Computed values

| Crystal | Symmetry | System | Theory | Remark | Result |
|---|---|---|---|---|---|
| AgInS1.5Se0.5 | I-42d | randomly mixed alloy | r2SCAN+rVV10 | - | atomic volume 25.0 Å³/atom |
| Zn2SnSiN4 | Pmn21 | O on N's site, site 2a at 0 0.68 0.33 | r2SCAN with HSE06 band edges | - | (+/0) thermodynamic transition level above the valence band edge 2.52 eV; (+/0) thermodynamic transition level below the conduction band edge 0.03 eV |
| diamond cubic Si | Fd-3m | Au on Si's site next to Te on Si's site | HSE06 | - | binding energy of the complex (p-type limit, EF = Ev, positive means attraction) 0.69 eV; binding energy of the complex (EF = Ev + Eg/2, positive means attraction) 1.54 eV; binding energy of the complex (n-type limit, EF = Ec, positive means attraction) 1.92 eV; binding energy of the complex (neutral pair from neutral constituents, positive means attraction) 2.14 eV |
| Si2ON2 (disilicon dinitride oxide) | Cmc21 | silicon-on-nitrogen antisite, in the growth that favours it most | r2SCAN with HSE06 band edges | further charges may be stable | E_f(q = +2, EF = E_VBM) 2.28 eV; E_f(q = +1, EF = E_VBM) 3.38 eV; E_f(q = 0, EF = E_VBM) 5.05 eV; E_f(q = -1, EF = E_VBM) 8.20 eV |